Ta3Ni2 (space group I4/mmm), (001)-oriented surface, no spin
functional: DFT-r2SCAN
electron work function: 4.7 eV

InMo6S8 (space group R-3), (01-12)-oriented surface
functional: DFT-r2SCAN
electron work function: 5.4 eV